Simulation summary

When WMoIn2N6 (R3) is calculated with HSE06, the electron effective mass m* is 0.86 m0.